Within PBE0@PBE, the (010) surface of ordered Sn0.5Si0.5O2 (space group No. 65) (9.8-Å-thick slab) is found to have a calculated smallest direct gap of 3.690 eV.
A nanosheet of I8MgPb3 (space group No. 10) (1-layer) was studied in HSE06@PBE, where its calculated smallest direct gap equals 3.406 eV.
Within PBE, the (110) surface of HgTe (space group F-43m) (11.5 Å film) is found to have a calculated smallest direct gap of 0.502 eV. In the lab, bulk HgTe (zincblende, F-43m) shows a band gap of 0.0 eV (298 K, zero-gap, direct).
Within LDA, a nanosheet of zinc gallium sulfide (space group No. 166) (thickness of 2 layers) is found to have a calculated smallest direct gap of 0.930 eV.
Ga4In2S5Se (space group No. 8) was studied in PBE0@PBE, where its calculated smallest direct gap equals 2.525 eV.
Within HSE06@PBE, the (001) surface of Zn2Te3O8 (space group C2/c) (5.8 Å film) is found to have a calculated smallest direct gap of 4.880 eV.
Within PBEsol, the (001) surface of rock-salt magnesium sulphide (15.5-Å-thick slab) is found to have a calculated smallest direct gap of 3.035 eV.
A nanosheet of Bi3SbTe6 (space group No. 8) (thickness of 2 layers) was studied in LDA, where its calculated smallest direct gap equals 0.542 eV.